Computed values

| Compound | Space group | Functional | Remark | Result |
|---|---|---|---|---|
| AgMg2AlTe4 | I-42m | r2SCAN and r2SCAN+rVV10 | signs depend on the cell's orientation | ionic contribution to the Pockels coefficient r63 0.26 pm/V; ionic contribution to the Pockels coefficient r41 0.14 pm/V |
| InSbSe | Pm | r2SCAN and r2SCAN+rVV10 | signs depend on the cell's orientation | ionic contribution to the Pockels coefficient r33 -3.65 pm/V; ionic contribution to the Pockels coefficient r11 0.34 pm/V; ionic contribution to the Pockels coefficient r62 -0.08 pm/V; ionic contribution to the Pockels coefficient r53 -0.29 pm/V; ionic contribution to the Pockels coefficient r21 0.04 pm/V; ionic contribution to the Pockels coefficient r13 -1.42 pm/V |
| Li3VO4·8H2O | P1 | r2SCAN and r2SCAN+rVV10 | signs depend on the cell's orientation | ionic contribution to the Pockels coefficient r32 -1.28 pm/V; ionic contribution to the Pockels coefficient r43 -1.12 pm/V; ionic contribution to the Pockels coefficient r11 -1.13 pm/V; ionic contribution to the Pockels coefficient r22 1.02 pm/V; ionic contribution to the Pockels coefficient r62 1.09 pm/V; ionic contribution to the Pockels coefficient r21 0.88 pm/V |
| MgInGaF6 | P312 | DFT (r2SCAN) | signs depend on the cell's orientation | ionic contribution to the Pockels coefficient r22 -1.46 pm/V; ionic contribution to the Pockels coefficient r41 0.98 pm/V |
| Ga4GeS7 | Pc | DFT (r2SCAN) | signs depend on the cell's orientation | ionic contribution to the Pockels coefficient r33 4.41 pm/V; ionic contribution to the Pockels coefficient r51 1.33 pm/V; ionic contribution to the Pockels coefficient r42 0.12 pm/V; ionic contribution to the Pockels coefficient r13 -0.17 pm/V; ionic contribution to the Pockels coefficient r31 0.41 pm/V; ionic contribution to the Pockels coefficient r23 -0.47 pm/V |
| half-Heusler TaCoSn | F-43m | DFT (r2SCAN) | signs depend on the cell's orientation | ionic contribution to the Pockels coefficient r41 -0.91 pm/V |
| LiInP2O7 (lithium indium diphosphate) | P2_1 | DFT (r2SCAN) | signs depend on the cell's orientation | ionic contribution to the Pockels coefficient r43 0.37 pm/V; ionic contribution to the Pockels coefficient r63 -0.22 pm/V; ionic contribution to the Pockels coefficient r22 0.16 pm/V; ionic contribution to the Pockels coefficient r61 0.14 pm/V; ionic contribution to the Pockels coefficient r32 0.13 pm/V; ionic contribution to the Pockels coefficient r12 0.12 pm/V |
| ScInSe3 | Cmc2_1 | r2SCAN and r2SCAN+rVV10 | signs depend on the cell's orientation | ionic contribution to the Pockels coefficient r13 1.11 pm/V; ionic contribution to the Pockels coefficient r23 1.61 pm/V; ionic contribution to the Pockels coefficient r33 2.24 pm/V; ionic contribution to the Pockels coefficient r42 0.45 pm/V; ionic contribution to the Pockels coefficient r51 -0.83 pm/V |
| CaZn3F8 | Cm | DFT (r2SCAN) | signs depend on the cell's orientation | ionic contribution to the Pockels coefficient r33 2.06 pm/V; ionic contribution to the Pockels coefficient r11 -0.87 pm/V; ionic contribution to the Pockels coefficient r53 -0.59 pm/V; ionic contribution to the Pockels coefficient r62 0.47 pm/V; ionic contribution to the Pockels coefficient r31 -0.51 pm/V; ionic contribution to the Pockels coefficient r51 0.50 pm/V |
| RhSi3P2 | P1 | DFT (r2SCAN) | signs depend on the cell's orientation | ionic contribution to the Pockels coefficient r33 0.03 pm/V; ionic contribution to the Pockels coefficient r53 0.11 pm/V; ionic contribution to the Pockels coefficient r31 -0.06 pm/V; ionic contribution to the Pockels coefficient r12 0.13 pm/V; ionic contribution to the Pockels coefficient r32 -0.01 pm/V; ionic contribution to the Pockels coefficient r43 0.04 pm/V |
| Mg4Te3Se | P-4m2 | r2SCAN and r2SCAN+rVV10 | signs depend on the cell's orientation | ionic contribution to the Pockels coefficient r13 0.46 pm/V; ionic contribution to the Pockels coefficient r51 0.50 pm/V |
| MgCd4Te5 | I-4m2 | r2SCAN and r2SCAN+rVV10 | signs depend on the cell's orientation | ionic contribution to the Pockels coefficient r51 0.66 pm/V; ionic contribution to the Pockels coefficient r13 0.65 pm/V |